Computed values

| Crystal | Symmetry | Case | Functional | Cell volume per atom [A^3/atom] |
|---|---|---|---|---|
| ZrSn2S4Se2 | C2/m | -1.5% biaxial strain in the (001) plane | r2SCAN+D3(BJ) | 23.6 |